First-principles data

an O vacancy in amorphous InGaZnO4 of low density (4.75 g/cm³), 168-atom sample no. 1, Fermi level at the conduction band minimum, against ½O2 by r2SCAN (remark: a learned potential made the glass; not checked against measurements) -> lowest formation energy plus long-range migration barrier (charge +2) 4.01 eV